Relaxed structures from a DFT study of P substituting for W at the coincidence interface of tetragonal WSi2(110) with N-terminated TiN(111)

They can include metastable forms and reference structures, such as a clean host or a free molecule. Learned potentials proposed many of the starting structures, and made any amorphous part.

A periodic cell (N36PSi52Ti27W25), relaxed in r2SCAN with the first 30 atoms held:
141
Lattice="9.0291 0 0 4.4596 7.8509 0 0.211 0.8546 23.8092" pbc="T T T"
Ti 1.488 0.871 19.346
Ti 7.527 0.857 19.289
Ti 6.018 3.502 19.304
Ti 9.008 3.496 19.255
Ti 4.458 6.132 19.273
Ti 7.488 6.1 19.286
Ti 10.525 6.139 19.298
Ti 4.536 0.872 19.383
Ti 3.003 3.52 19.427
N 1.38 2.684 20.333
N 7.472 7.735 20.333
N 4.603 2.68 20.39
N 3.004 5.223 20.354
N 8.992 5.24 20.44
N 4.514 7.879 20.362
N 10.48 7.886 20.368
N 7.53 2.649 20.507
N 6.009 5.255 20.503
W 7.517 4.397 21.996
Si 5.136 3.008 22.128
Si 9.947 2.996 22.067
Si 9.708 5.662 22.109
Si 7.502 7.181 22.072
Si 7.518 1.8 22.158
Si 5.261 5.669 22.156
W 2.986 4.462 22.406
W 5.163 8.274 22.364
W 9.798 8.267 22.392
Si 12.005 7.001 22.517
Si 2.984 1.752 22.559
Si 8.388 4.155 0.601
Si 6.182 0.258 0.744
W 8.427 1.56 0.727
Si 1.638 2.885 0.738
Si 6.192 2.877 0.659
Si 3.91 4.163 0.748
W 6.15 5.469 0.727
Si 8.41 6.765 0.735
Si 1.656 0.235 0.811
W 3.937 1.563 0.8
W 10.65 5.474 0.807
Si 3.897 6.796 0.784
Si 2.82 0.904 3.018
Si 7.331 0.908 2.983
Si 5.053 2.204 3.018
Si 9.547 2.202 2.993
W 2.785 3.506 3.022
W 7.298 3.512 2.997
Si 5.05 4.824 2.98
Si 9.546 4.818 3.005
Si 7.271 6.113 2.987
Si 11.774 6.116 3.01
W 5.012 7.435 3.025
W 9.526 7.443 3.024
Si 1.678 0.232 5.272
Si 6.191 0.229 5.267
W 8.444 1.546 5.27
W 3.933 1.554 5.29
Si 1.675 2.855 5.273
Si 6.193 2.858 5.258
Si 3.904 4.153 5.257
Si 8.419 4.152 5.266
W 6.165 5.464 5.268
W 10.68 5.459 5.281
Si 3.9 6.778 5.278
Si 8.425 6.784 5.256
Si 7.329 0.878 7.541
Si 9.569 2.185 7.525
W 7.321 3.486 7.541
Si 5.036 4.808 7.516
Si 7.298 6.136 7.488
W 5.013 7.439 7.519
W 9.54 7.418 7.528
Si 2.828 0.868 7.563
Si 5.069 2.182 7.567
W 2.789 3.494 7.571
Si 9.575 4.812 7.557
Si 11.796 6.112 7.565
W 6.111 5.479 9.637
Si 1.833 2.593 9.729
Si 8.268 4.363 9.707
W 4.005 1.477 9.821
W 8.473 1.512 9.781
Si 3.926 4.139 9.845
W 10.653 5.492 9.836
Si 3.9 6.803 9.797
Si 8.4 6.806 9.834
Si 10.685 8.047 9.777
Si 6.226 2.822 9.855
Si 6.116 7.99 9.863
P 9.543 3.497 11.246
Si 5.323 4.911 11.793
W 2.98 3.58 12.142
Si 8.154 1.244 12.205
Si 4.346 0.891 12.266
Si 10.37 6.112 12.287
N 10.26 7.801 12.961
N 4.474 2.46 13.22
N 11.823 5.395 13.204
N 7.573 2.492 13.296
N 5.97 5.234 13.322
N 9.118 5.334 13.313
N 7.572 7.949 13.301
N 13.402 7.982 13.287
N 1.577 2.623 13.454
Ti 7.583 4.347 14.228
Ti 4.407 4.338 14.344
Ti 5.993 7.079 14.255
Ti 12.042 6.968 14.443
Ti 2.981 1.756 14.492
Ti 6.026 1.81 14.456
Ti 9.17 1.842 14.511
Ti 10.519 4.362 14.484
Ti 8.92 6.977 14.512
N 7.506 0.877 15.641
N 6.008 3.497 15.574
N 4.466 6.135 15.572
N 7.462 6.112 15.579
N 1.529 0.849 15.668
N 4.535 0.889 15.686
N 3.027 3.522 15.679
N 8.983 3.543 15.653
N 10.507 6.152 15.681
Ti 7.518 2.625 16.844
Ti 6.012 5.244 16.76
Ti 8.986 5.245 16.823
Ti 1.524 2.635 16.887
Ti 4.503 2.626 16.885
Ti 2.98 5.268 16.883
Ti 4.447 7.883 16.868
Ti 7.474 7.872 16.86
Ti 10.501 7.868 16.901
N 7.481 4.38 18.047
N 5.98 6.971 18.036
N 3.023 1.761 18.114
N 6.025 1.774 18.076
N 9.027 1.765 18.065
N 4.508 4.376 18.063
N 10.516 4.382 18.073
N 8.981 6.982 18.067
N 12.004 6.994 18.101

A periodic cell (N36PSi52Ti27W25), relaxed in r2SCAN with the first 30 atoms held:
141
Lattice="9.0291 0 0 4.4596 7.8509 0 0.211 0.8546 23.8092" pbc="T T T"
Ti 1.488 0.871 19.346
Ti 7.527 0.857 19.289
Ti 6.018 3.502 19.304
Ti 9.008 3.496 19.255
Ti 4.458 6.132 19.273
Ti 7.488 6.1 19.286
Ti 10.525 6.139 19.298
Ti 4.536 0.872 19.383
Ti 3.003 3.52 19.427
N 1.38 2.684 20.333
N 7.472 7.735 20.333
N 4.603 2.68 20.39
N 3.004 5.223 20.354
N 8.992 5.24 20.44
N 4.514 7.879 20.362
N 10.48 7.886 20.368
N 7.53 2.649 20.507
N 6.009 5.255 20.503
W 7.517 4.397 21.996
Si 5.136 3.008 22.128
Si 9.947 2.996 22.067
Si 9.708 5.662 22.109
Si 7.502 7.181 22.072
Si 7.518 1.8 22.158
Si 5.261 5.669 22.156
W 2.986 4.462 22.406
W 5.163 8.274 22.364
W 9.798 8.267 22.392
Si 12.005 7.001 22.517
Si 2.984 1.752 22.559
Si 8.372 4.161 0.594
Si 6.167 0.265 0.738
W 8.409 1.567 0.718
Si 6.176 2.883 0.652
Si 10.65 2.89 0.728
Si 3.895 4.169 0.743
W 6.135 5.475 0.719
Si 8.394 6.771 0.726
Si 1.639 0.243 0.804
W 3.921 1.57 0.796
W 10.633 5.479 0.798
Si 3.881 6.803 0.778
Si 2.789 0.915 3.005
Si 7.3 0.92 2.968
Si 5.024 2.215 3.007
Si 9.515 2.212 2.979
W 2.753 3.516 3.008
W 7.268 3.522 2.987
Si 5.021 4.835 2.966
Si 9.513 4.828 2.993
Si 7.243 6.125 2.97
Si 11.741 6.126 3
W 4.981 7.446 3.013
W 9.496 7.452 3.011
Si 6.149 0.245 5.246
Si 1.625 2.87 5.244
Si 3.855 4.166 5.23
W 6.124 5.484 5.242
Si 8.383 6.798 5.237
Si 1.634 0.248 5.256
W 3.89 1.565 5.27
W 8.397 1.56 5.252
Si 6.153 2.873 5.252
Si 8.374 4.167 5.258
W 10.63 5.474 5.268
Si 3.852 6.797 5.256
Si 4.987 4.83 7.419
Si 2.767 0.897 7.535
Si 7.268 0.902 7.525
Si 5.011 2.197 7.548
Si 9.497 2.207 7.49
W 2.728 3.512 7.519
W 7.257 3.518 7.547
Si 11.736 6.13 7.541
Si 7.262 6.153 7.466
W 9.492 7.439 7.497
W 4.96 7.454 7.503
Si 9.502 4.826 7.58
Si 3.944 4.243 9.623
W 6.075 5.528 9.601
Si 1.575 2.729 9.7
W 3.911 1.527 9.781
W 8.401 1.514 9.768
Si 6.133 2.825 9.824
W 10.614 5.5 9.838
Si 3.838 6.83 9.785
Si 8.376 6.816 9.756
Si 6.092 8.065 9.804
Si 10.598 8.068 9.772
Si 8.236 4.249 9.939
P 2.916 3.491 11.407
Si 5.989 5.4 11.813
W 9.563 3.485 11.915
Si 8.271 1.23 12.168
Si 4.38 0.929 12.301
Si 10.538 6.098 12.296
N 10.299 7.789 12.98
N 7.692 2.556 13.218
N 9.174 5.224 13.165
N 4.558 2.406 13.331
N 11.873 5.44 13.333
N 7.589 7.939 13.292
N 4.41 7.977 13.311
N 6.027 5.244 13.416
N 1.503 2.603 13.471
Ti 4.42 4.307 14.341
Ti 7.641 4.288 14.285
Ti 6.051 7.131 14.332
Ti 2.951 1.815 14.457
Ti 6.05 1.8 14.459
Ti 10.57 4.361 14.508
Ti 8.962 6.958 14.483
Ti 12.104 6.992 14.478
Ti 9.104 1.768 14.6
N 6.027 3.498 15.574
N 4.498 6.13 15.588
N 7.503 6.113 15.593
N 1.56 0.861 15.695
N 4.561 0.86 15.673
N 7.524 0.88 15.672
N 3.053 3.513 15.676
N 9.014 3.543 15.673
N 10.519 6.145 15.683
Ti 6.024 5.24 16.753
Ti 8.983 5.255 16.847
Ti 1.547 2.636 16.877
Ti 4.521 2.62 16.863
Ti 7.514 2.64 16.855
Ti 2.983 5.253 16.868
Ti 4.475 7.86 16.886
Ti 7.503 7.875 16.866
Ti 10.537 7.868 16.898
N 6.001 6.97 18.046
N 3.033 1.761 18.112
N 6.025 1.773 18.078
N 9.033 1.762 18.071
N 4.516 4.371 18.059
N 7.49 4.383 18.061
N 10.522 4.381 18.074
N 8.995 6.984 18.067
N 12.013 6.983 18.109

A periodic cell (N36PSi52Ti27W25), relaxed in r2SCAN with the first 30 atoms held:
141
Lattice="9.0291 0 0 4.4596 7.8509 0 0.211 0.8546 23.8092" pbc="T T T"
Ti 1.488 0.871 19.346
Ti 7.527 0.857 19.289
Ti 6.018 3.502 19.304
Ti 9.008 3.496 19.255
Ti 4.458 6.132 19.273
Ti 7.488 6.1 19.286
Ti 10.525 6.139 19.298
Ti 4.536 0.872 19.383
Ti 3.003 3.52 19.427
N 1.38 2.684 20.333
N 7.472 7.735 20.333
N 4.603 2.68 20.39
N 3.004 5.223 20.354
N 8.992 5.24 20.44
N 4.514 7.879 20.362
N 10.48 7.886 20.368
N 7.53 2.649 20.507
N 6.009 5.255 20.503
W 7.517 4.397 21.996
Si 5.136 3.008 22.128
Si 9.947 2.996 22.067
Si 9.708 5.662 22.109
Si 7.502 7.181 22.072
Si 7.518 1.8 22.158
Si 5.261 5.669 22.156
W 2.986 4.462 22.406
W 5.163 8.274 22.364
W 9.798 8.267 22.392
Si 12.005 7.001 22.517
Si 2.984 1.752 22.559
Si 8.379 4.168 0.618
W 8.416 1.573 0.736
Si 6.183 2.89 0.685
W 6.14 5.482 0.743
Si 1.647 0.248 0.824
Si 6.171 0.27 0.759
W 3.926 1.576 0.809
Si 10.66 2.897 0.755
Si 3.902 4.175 0.765
W 10.641 5.486 0.815
Si 3.888 6.808 0.796
Si 8.4 6.777 0.75
Si 2.802 0.926 3.039
Si 7.314 0.93 3.007
Si 5.037 2.23 3.041
Si 9.533 2.226 3.017
W 2.771 3.531 3.045
W 7.285 3.53 3.018
Si 5.035 4.848 3.019
Si 9.526 4.841 3.031
Si 7.251 6.134 3.026
Si 11.758 6.137 3.035
W 4.992 7.463 3.04
W 9.505 7.462 3.042
Si 1.656 0.259 5.297
Si 6.165 0.262 5.281
W 3.913 1.583 5.298
W 8.422 1.578 5.307
Si 1.65 2.893 5.305
Si 6.166 2.899 5.299
Si 3.895 4.194 5.338
Si 8.391 4.189 5.315
W 6.142 5.5 5.299
W 10.65 5.496 5.298
Si 3.879 6.801 5.301
Si 8.384 6.805 5.317
Si 2.799 0.915 7.539
W 4.987 7.479 7.55
W 9.507 7.461 7.539
Si 7.282 0.927 7.551
Si 5.026 2.252 7.589
Si 9.55 2.254 7.58
W 2.75 3.538 7.58
W 7.278 3.544 7.599
Si 9.524 4.852 7.615
Si 11.782 6.135 7.561
Si 5.054 4.883 7.74
Si 7.212 6.143 7.665
Si 6.105 8.198 9.748
W 3.913 1.527 9.799
W 8.396 1.61 9.769
Si 3.883 4.173 9.821
Si 8.468 6.85 9.787
Si 12.827 6.913 9.838
Si 10.628 8.121 9.767
Si 1.672 2.844 9.914
Si 6.162 2.831 9.944
Si 8.179 4.426 9.871
W 10.663 5.534 9.859
P 5.541 6.651 11.214
Si 5.659 4.475 11.586
W 9.318 3.563 11.921
Si 8.086 1.247 12.135
W 2.97 3.606 12.091
Si 4.354 0.921 12.232
Si 10.47 6.124 12.244
N 10.275 7.812 12.946
N 4.466 2.454 13.229
N 7.646 2.572 13.21
N 9.145 5.273 13.177
N 11.895 5.379 13.189
N 7.585 7.936 13.232
N 1.534 2.596 13.302
N 6.025 4.998 13.251
N 13.313 8.029 13.286
Ti 5.94 6.993 13.641
Ti 7.565 4.327 14.294
Ti 6.008 1.801 14.45
Ti 4.45 4.333 14.378
Ti 2.927 1.76 14.48
Ti 10.552 4.339 14.489
Ti 8.937 6.941 14.486
Ti 12.051 6.949 14.471
Ti 9.118 1.789 14.559
N 4.497 6.127 15.534
N 4.529 0.868 15.633
N 7.512 0.881 15.622
N 6.018 3.482 15.591
N 7.478 6.097 15.563
N 1.531 0.854 15.65
N 3.031 3.497 15.669
N 9.013 3.523 15.659
N 10.506 6.129 15.656
Ti 6.021 5.255 16.734
Ti 7.52 2.613 16.845
Ti 9.019 5.227 16.828
Ti 4.487 7.865 16.836
Ti 7.462 7.857 16.827
Ti 4.506 2.605 16.87
Ti 1.533 2.661 16.892
Ti 2.961 5.236 16.865
Ti 10.508 7.871 16.87
N 7.486 4.381 18.044
N 5.987 6.962 18.032
N 3.021 1.75 18.102
N 6.024 1.764 18.073
N 9.031 1.753 18.061
N 4.509 4.374 18.052
N 10.524 4.377 18.089
N 8.987 6.981 18.052
N 12.01 6.984 18.091

A periodic cell (N36PSi52Ti27W25), relaxed in r2SCAN with the first 30 atoms held:
141
Lattice="9.0291 0 0 4.4596 7.8509 0 0.211 0.8546 23.8092" pbc="T T T"
Ti 1.488 0.871 19.346
Ti 7.527 0.857 19.289
Ti 6.018 3.502 19.304
Ti 9.008 3.496 19.255
Ti 4.458 6.132 19.273
Ti 7.488 6.1 19.286
Ti 10.525 6.139 19.298
Ti 4.536 0.872 19.383
Ti 3.003 3.52 19.427
N 1.38 2.684 20.333
N 7.472 7.735 20.333
N 4.603 2.68 20.39
N 3.004 5.223 20.354
N 8.992 5.24 20.44
N 4.514 7.879 20.362
N 10.48 7.886 20.368
N 7.53 2.649 20.507
N 6.009 5.255 20.503
W 7.517 4.397 21.996
Si 5.136 3.008 22.128
Si 9.947 2.996 22.067
Si 9.708 5.662 22.109
Si 7.502 7.181 22.072
Si 7.518 1.8 22.158
Si 5.261 5.669 22.156
W 2.986 4.462 22.406
W 5.163 8.274 22.364
W 9.798 8.267 22.392
Si 12.005 7.001 22.517
Si 2.984 1.752 22.559
Si 8.371 4.174 0.598
Si 6.167 0.279 0.741
W 8.41 1.58 0.716
Si 6.176 2.896 0.66
Si 10.65 2.903 0.734
Si 3.895 4.181 0.748
W 6.133 5.489 0.718
Si 8.393 6.783 0.731
Si 1.638 0.257 0.809
W 3.922 1.583 0.794
W 10.632 5.492 0.798
Si 3.88 6.817 0.78
Si 2.787 0.939 3.011
Si 7.303 0.944 2.977
Si 5.023 2.24 3.016
Si 9.518 2.239 2.982
W 2.755 3.537 3.009
W 7.268 3.546 2.986
Si 5.017 4.859 2.977
Si 9.514 4.851 3.002
Si 7.24 6.147 2.976
Si 11.744 6.151 2.998
W 4.98 7.47 3.014
W 9.493 7.478 3.01
Si 6.152 0.275 5.242
W 8.403 1.603 5.249
W 6.116 5.511 5.245
W 10.632 5.505 5.249
Si 8.37 6.824 5.232
Si 1.632 0.283 5.262
W 3.887 1.601 5.277
Si 1.624 2.903 5.268
Si 6.155 2.915 5.258
Si 3.851 4.203 5.253
Si 8.381 4.204 5.275
Si 3.845 6.822 5.282
Si 7.282 0.962 7.463
Si 4.999 2.245 7.544
Si 4.962 4.872 7.473
Si 9.547 4.897 7.548
Si 7.265 6.178 7.489
W 4.959 7.512 7.484
W 9.475 7.498 7.455
Si 2.755 0.926 7.561
Si 9.527 2.282 7.573
W 2.732 3.541 7.559
W 7.285 3.576 7.564
Si 11.691 6.15 7.621
W 6.009 5.543 9.595
Si 10.645 8.138 9.621
Si 3.835 6.858 9.671
W 3.93 1.463 9.834
W 8.372 1.556 9.763
Si 6.004 2.854 9.766
Si 3.741 4.281 9.801
Si 8.198 6.828 9.816
Si 6.024 8.076 9.816
Si 1.742 2.75 9.944
Si 7.924 4.121 10.105
P 9.957 5.515 10.439
Si 5.311 4.915 11.795
W 9.393 3.548 11.968
W 3.13 3.52 12.125
Si 8.248 1.199 12.153
Si 4.335 0.852 12.266
Si 10.395 6.126 12.457
N 10.263 7.783 13.012
N 7.683 2.538 13.208
N 11.853 5.398 13.164
N 4.511 2.398 13.262
N 1.581 2.581 13.344
N 6.013 5.23 13.316
N 9.124 5.212 13.29
N 7.583 7.906 13.312
N 4.401 7.956 13.292
Ti 7.543 4.307 14.268
Ti 6.037 7.056 14.257
Ti 6.022 1.775 14.446
Ti 4.476 4.317 14.378
Ti 2.959 1.763 14.488
Ti 10.576 4.321 14.537
Ti 12.103 6.974 14.476
Ti 9.138 1.786 14.553
Ti 8.93 6.968 14.564
N 7.531 0.875 15.627
N 6.031 3.481 15.584
N 4.493 6.116 15.581
N 7.469 6.092 15.597
N 1.549 0.834 15.672
N 4.548 0.868 15.672
N 3.058 3.498 15.692
N 9.011 3.524 15.66
N 10.528 6.127 15.68
Ti 7.531 2.61 16.843
Ti 6.017 5.244 16.771
Ti 8.991 5.232 16.838
Ti 1.547 2.622 16.89
Ti 4.519 2.608 16.871
Ti 2.981 5.242 16.875
Ti 4.467 7.866 16.87
Ti 7.489 7.862 16.873
Ti 10.532 7.852 16.892
N 5.993 6.963 18.044
N 3.03 1.753 18.116
N 6.033 1.762 18.076
N 9.033 1.757 18.067
N 4.514 4.366 18.064
N 7.486 4.371 18.054
N 10.523 4.371 18.074
N 8.992 6.977 18.066
N 12.013 6.982 18.105

A periodic cell (N36PSi52Ti27W25), relaxed in r2SCAN with the first 30 atoms held:
141
Lattice="9.0291 0 0 4.4596 7.8509 0 0.211 0.8546 23.8092" pbc="T T T"
Ti 1.488 0.871 19.346
Ti 7.527 0.857 19.289
Ti 6.018 3.502 19.304
Ti 9.008 3.496 19.255
Ti 4.458 6.132 19.273
Ti 7.488 6.1 19.286
Ti 10.525 6.139 19.298
Ti 4.536 0.872 19.383
Ti 3.003 3.52 19.427
N 1.38 2.684 20.333
N 7.472 7.735 20.333
N 4.603 2.68 20.39
N 3.004 5.223 20.354
N 8.992 5.24 20.44
N 4.514 7.879 20.362
N 10.48 7.886 20.368
N 7.53 2.649 20.507
N 6.009 5.255 20.503
W 7.517 4.397 21.996
Si 5.136 3.008 22.128
Si 9.947 2.996 22.067
Si 9.708 5.662 22.109
Si 7.502 7.181 22.072
Si 7.518 1.8 22.158
Si 5.261 5.669 22.156
W 2.986 4.462 22.406
W 5.163 8.274 22.364
W 9.798 8.267 22.392
Si 12.005 7.001 22.517
Si 2.984 1.752 22.559
Si 8.382 4.156 0.606
Si 6.176 0.26 0.748
W 8.421 1.561 0.726
Si 1.632 2.885 0.742
Si 6.185 2.877 0.667
W 6.144 5.47 0.728
Si 8.403 6.765 0.737
Si 1.65 0.237 0.814
W 3.93 1.564 0.801
Si 3.905 4.163 0.754
W 10.643 5.474 0.806
Si 3.891 6.797 0.788
Si 2.807 0.905 3.024
Si 7.319 0.909 2.988
Si 5.041 2.206 3.027
Si 9.538 2.203 3.001
W 2.774 3.507 3.023
W 7.287 3.512 2.997
Si 5.037 4.824 2.989
Si 9.533 4.818 3.011
Si 7.26 6.114 2.994
Si 11.762 6.116 3.018
W 5.001 7.436 3.023
W 9.514 7.442 3.022
Si 1.664 0.234 5.279
Si 6.173 0.231 5.267
W 8.432 1.544 5.265
W 3.917 1.551 5.285
Si 1.657 2.857 5.288
Si 6.178 2.86 5.278
Si 3.885 4.152 5.282
Si 8.405 4.153 5.281
W 6.147 5.468 5.261
W 10.66 5.461 5.282
Si 3.883 6.777 5.279
Si 8.405 6.783 5.266
Si 7.302 0.873 7.528
Si 9.553 2.191 7.549
W 7.29 3.484 7.526
Si 5.023 4.807 7.532
Si 7.286 6.125 7.497
W 4.998 7.43 7.511
W 9.517 7.416 7.524
Si 2.796 0.884 7.58
Si 5.034 2.185 7.576
W 2.762 3.504 7.577
Si 9.544 4.811 7.606
Si 11.778 6.115 7.552
W 6.136 5.463 9.642
W 8.417 1.496 9.725
W 3.936 1.508 9.823
Si 6.188 2.817 9.845
Si 3.908 4.136 9.833
Si 3.913 6.799 9.8
Si 8.359 6.778 9.802
Si 6.105 8.028 9.836
Si 10.632 8.092 9.78
Si 1.662 2.722 9.919
Si 8.302 4.124 9.888
W 10.654 5.54 9.891
P 9.511 4.292 11.755
Si 5.282 4.947 11.778
W 2.83 3.622 12.074
Si 8.302 1.338 12.151
Si 4.314 0.961 12.253
Si 10.604 6.334 12.254
N 10.267 7.891 12.996
N 4.45 2.488 13.24
N 9.183 5.311 13.151
N 11.873 5.457 13.214
N 7.617 2.517 13.283
N 5.955 5.245 13.305
N 4.397 8.011 13.278
N 7.581 7.956 13.29
N 1.57 2.589 13.44
Ti 6.019 7.092 14.232
Ti 7.496 4.326 14.307
Ti 6.073 1.818 14.407
Ti 4.438 4.332 14.36
Ti 2.988 1.765 14.503
Ti 9.176 1.855 14.521
Ti 10.584 4.373 14.493
Ti 8.934 6.989 14.481
Ti 12.097 7.015 14.483
N 7.518 0.893 15.644
N 6.01 3.507 15.568
N 4.487 6.141 15.581
N 7.474 6.124 15.564
N 1.539 0.854 15.666
N 4.544 0.866 15.666
N 3.029 3.525 15.677
N 9 3.554 15.656
N 10.511 6.156 15.657
Ti 6.019 5.256 16.749
Ti 7.504 2.627 16.837
Ti 8.995 5.254 16.807
Ti 1.54 2.642 16.89
Ti 4.52 2.643 16.857
Ti 2.973 5.265 16.882
Ti 4.466 7.889 16.875
Ti 7.473 7.855 16.86
Ti 10.501 7.864 16.889
N 7.488 4.383 18.045
N 5.985 6.975 18.043
N 3.029 1.759 18.107
N 6.029 1.771 18.074
N 9.028 1.77 18.063
N 4.511 4.375 18.062
N 10.52 4.387 18.071
N 8.987 6.982 18.062
N 12.006 6.996 18.101

A periodic cell (N36PSi52Ti27W25), relaxed in r2SCAN with the first 30 atoms held:
141
Lattice="9.0291 0 0 4.4596 7.8509 0 0.211 0.8546 23.8092" pbc="T T T"
Ti 1.488 0.871 19.346
Ti 7.527 0.857 19.289
Ti 6.018 3.502 19.304
Ti 9.008 3.496 19.255
Ti 4.458 6.132 19.273
Ti 7.488 6.1 19.286
Ti 10.525 6.139 19.298
Ti 4.536 0.872 19.383
Ti 3.003 3.52 19.427
N 1.38 2.684 20.333
N 7.472 7.735 20.333
N 4.603 2.68 20.39
N 3.004 5.223 20.354
N 8.992 5.24 20.44
N 4.514 7.879 20.362
N 10.48 7.886 20.368
N 7.53 2.649 20.507
N 6.009 5.255 20.503
W 7.517 4.397 21.996
Si 5.136 3.008 22.128
Si 9.947 2.996 22.067
Si 9.708 5.662 22.109
Si 7.502 7.181 22.072
Si 7.518 1.8 22.158
Si 5.261 5.669 22.156
W 2.986 4.462 22.406
W 5.163 8.274 22.364
W 9.798 8.267 22.392
Si 12.005 7.001 22.517
Si 2.984 1.752 22.559
Si 8.374 4.157 0.603
Si 6.168 0.261 0.748
W 8.413 1.562 0.727
Si 6.177 2.879 0.665
Si 10.654 2.886 0.74
W 6.135 5.471 0.728
Si 8.395 6.767 0.735
Si 1.642 0.238 0.814
W 3.923 1.566 0.802
Si 3.896 4.165 0.753
W 10.635 5.476 0.805
Si 3.883 6.799 0.787
Si 2.792 0.908 3.022
Si 7.305 0.912 2.986
Si 5.025 2.208 3.024
Si 9.522 2.205 2.999
W 2.758 3.509 3.026
W 7.272 3.514 2.997
Si 5.021 4.827 2.987
Si 9.518 4.821 3.008
Si 7.245 6.117 2.991
Si 11.748 6.119 3.015
W 4.985 7.439 3.026
W 9.499 7.445 3.021
Si 1.641 0.237 5.281
Si 6.154 0.234 5.26
W 3.897 1.551 5.286
W 8.408 1.552 5.274
Si 1.637 2.862 5.285
Si 6.154 2.863 5.264
Si 3.861 4.155 5.285
Si 8.382 4.156 5.274
W 6.124 5.468 5.263
W 10.636 5.47 5.279
Si 3.859 6.782 5.281
Si 8.383 6.789 5.262
Si 7.269 0.874 7.529
Si 9.543 2.186 7.548
W 7.269 3.494 7.539
Si 4.986 4.805 7.526
Si 7.247 6.126 7.484
W 4.965 7.435 7.517
W 9.486 7.426 7.524
Si 2.762 0.91 7.577
Si 5.011 2.2 7.578
W 2.742 3.506 7.569
Si 9.523 4.82 7.57
Si 11.743 6.116 7.579
W 6.104 5.49 9.649
W 8.384 1.462 9.745
Si 8.502 3.895 9.719
Si 8.263 6.978 9.677
W 3.918 1.549 9.826
Si 3.851 4.19 9.849
W 10.613 5.466 9.85
Si 3.868 6.762 9.799
Si 6.033 8.072 9.841
Si 10.615 8.06 9.823
Si 6.166 2.83 9.851
Si 1.668 2.786 10.058
P 8.124 5.429 11.197
Si 5.275 4.887 11.793
Si 4.362 0.845 12.245
Si 8.281 1.338 12.164
W 3.043 3.545 12.19
Si 10.469 6.082 12.318
N 10.265 7.771 12.969
N 4.524 2.424 13.204
N 11.886 5.38 13.228
N 7.604 2.52 13.279
N 1.55 2.666 13.327
N 5.985 5.239 13.308
N 7.586 7.932 13.295
N 4.4 8.004 13.272
N 9.211 5.338 13.407
Ti 7.577 4.32 14.226
Ti 6.02 7.097 14.23
Ti 6.032 1.802 14.417
Ti 4.449 4.343 14.358
Ti 12.089 7.003 14.449
Ti 3 1.784 14.453
Ti 9.219 1.861 14.492
Ti 10.535 4.358 14.495
Ti 8.955 6.972 14.525
N 7.524 0.882 15.635
N 6.034 3.497 15.566
N 4.492 6.142 15.572
N 7.483 6.119 15.587
N 1.549 0.854 15.653
N 4.549 0.893 15.681
N 3.05 3.519 15.677
N 9.005 3.542 15.658
N 10.54 6.158 15.695
Ti 7.54 2.62 16.831
Ti 9.006 5.242 16.832
Ti 6.028 5.254 16.759
Ti 7.483 7.896 16.846
Ti 1.543 2.631 16.881
Ti 4.531 2.624 16.88
Ti 2.996 5.27 16.887
Ti 4.462 7.882 16.866
Ti 10.518 7.866 16.902
N 7.489 4.379 18.046
N 5.993 6.973 18.032
N 3.035 1.765 18.11
N 6.036 1.775 18.072
N 9.042 1.768 18.06
N 4.52 4.377 18.063
N 10.525 4.381 18.074
N 8.987 6.984 18.062
N 12.014 6.994 18.099
